Calculated properties

compound	symmetry	system	theory	result
Ba2GaO3Br	P4/nmm, tetragonal	keeping the Ba2InO3Br lattice	DFT (r2SCAN)	mean NN distance 2.384 Å; average distance from the Ga site to its 5 nearest neighbors 2.096 Å
SnTe	-	free-standing 2D crystal	DFT-PBEsol	mean NN distance 2.885 Å; z_max − z_min of the atomic positions 3.135 Å; lattice parameter a 4.475 Å; average distance from the Te site to its 5 nearest neighbors 3.117 Å
PtNi7	P-6m2, hexagonal	ε_biax = +2.4% in the (0001) plane, all other strains zero	DFT (r2SCAN)	mean NN distance 2.526 Å; shortest Pt nearest-neighbour distance 2.569 Å; largest Pt–ligand distance in the first coordination shell 2.569 Å
KSeO4	P-1	+2.25% uniaxial strain along [100], other dimensions held	hybrid DFT (HSE06)	mean NN distance 1.773 Å; shortest O nearest-neighbour distance 1.449 Å; largest O–ligand distance in the first coordination shell 1.616 Å
P3Cl14Br	I4/m, tetragonal	-3% [110] uniaxial strain, lateral dimensions fixed	hybrid DFT (HSE06)	mean NN distance 2.106 Å; shortest P nearest-neighbour distance 1.942 Å; largest P–ligand distance in the first coordination shell 2.142 Å
ScBi2AlGaN5	Cm	on the lattice of ScIn2AlGaN5	DFT (r2SCAN)	mean NN distance 1.967 Å; average distance from the Bi site to its 4 nearest neighbors 2.346 Å
RhCu2Al4	Cmmm	+2% biaxial strain in the (001) plane, other dimensions held	DFT (r2SCAN)	mean NN distance 2.563 Å; shortest Cu nearest-neighbour distance 2.552 Å; largest Cu–ligand distance in the first coordination shell 3.106 Å
GaIn5As3Sb3	Pmm2, orthorhombic	keeping the GaIn5P3Sb3 lattice	DFT-PBEsol	mean NN distance 2.598 Å; average distance from the As site to its 4 nearest neighbors 2.607 Å
PtSnSe3	C2/m	+1.8% shear strain between [100] and [010]	r2SCAN+rVV10	mean NN distance 2.487 Å; shortest Se nearest-neighbour distance 2.460 Å; largest Se–ligand distance in the first coordination shell 2.586 Å
MgNbFeAl	F-43m, cubic	keeping the MgNbRuAl lattice	DFT-PBEsol	mean NN distance 2.708 Å; average distance from the Fe site to its 8 nearest neighbors 2.708 Å
YAuO2	P63/mmc, hexagonal	+3% [11-20] uniaxial strain, lateral dimensions fixed	DFT-PBEsol	mean NN distance 2.079 Å; shortest Y nearest-neighbour distance 2.273 Å; largest Y–ligand distance in the first coordination shell 2.297 Å
TiIr2Ga	I4/mmm, tetragonal	-3% [001] uniaxial strain, lateral dimensions fixed	DFT (r2SCAN)	mean NN distance 2.635 Å; shortest Ti nearest-neighbour distance 2.635 Å; largest Ti–ligand distance in the first coordination shell 2.884 Å
Ba3SrNb2O9	P-3m1, trigonal	[0001]–[11-20] shear strain: +4.5%	DFT (r2SCAN)	mean NN distance 2.157 Å; shortest Nb nearest-neighbour distance 1.881 Å; largest Nb–ligand distance in the first coordination shell 1.907 Å
NbNiGe	Pnma, orthorhombic	ε_biax = +2% in the (001) plane, all other strains zero	DFT (r2SCAN)	mean NN distance 2.474 Å; shortest Nb nearest-neighbour distance 2.709 Å; largest Nb–ligand distance in the first coordination shell 3.462 Å
HfTiS2Se2	P2/m, monoclinic	keeping the HfZrS2Se2 lattice	r2SCAN+D3(BJ)	mean NN distance 2.526 Å; average distance from the Ti site to its 6 nearest neighbors 2.553 Å
C4H4I2HgN2	C2/c, monoclinic	keeping the C4H4Br2HgN2 lattice	r2SCAN+D3(BJ)	mean NN distance 1.503 Å; average distance from the I site to its 10 nearest neighbors 3.089 Å
MgTiRh4Zn2	P4/mmm	+2.4% shear strain between [100] and [001]	DFT (r2SCAN)	mean NN distance 2.582 Å; shortest Ti nearest-neighbour distance 2.572 Å; largest Ti–ligand distance in the first coordination shell 2.637 Å
orthorhombic La2CuO4	-	[001]–[100] shear strain: +2.25%	DFT (r2SCAN)	mean NN distance 2.146 Å; shortest Cu nearest-neighbour distance 1.891 Å; largest Cu–ligand distance in the first coordination shell 1.931 Å
Hf3Zr2C4N	R3m, rhombohedral	keeping the Hf3V2C4N lattice	DFT-PBEsol	mean NN distance 2.192 Å; average distance from the Zr site to its 6 nearest neighbors 2.216 Å
UCoGa	P-62m, hexagonal	ε_biax = +2.4% in the (0001) plane, all other strains zero	DFT-PBEsol	mean NN distance 2.621 Å; shortest U nearest-neighbour distance 2.788 Å; largest U–ligand distance in the first coordination shell 3.406 Å
Ca5Au4Al	P4/mmm	on the lattice of Ca5Au4In	DFT (r2SCAN)	mean NN distance 3.154 Å; average distance from the Al site to its 14 nearest neighbors 3.463 Å
AlSBr	P21/m	on the lattice of AlSCl	r2SCAN+D3(BJ)	mean NN distance 2.240 Å; mean radius of the first coordination shell around the bromine site 2.223 Å
Ca3Ag2Sn2As4	P-3m1, trigonal	keeping the Ca3Ag2Sn2P4 lattice	r2SCAN+rVV10	mean NN distance 2.724 Å; mean radius of the first coordination shell around the arsenic site 2.736 Å
FePd6Ni2	Fmmm, orthorhombic	ε_biax = +2.4% in the (001) plane, all other strains zero	DFT-PBEsol	mean NN distance 2.603 Å; shortest Pd nearest-neighbour distance 2.600 Å; largest Pd–ligand distance in the first coordination shell 2.863 Å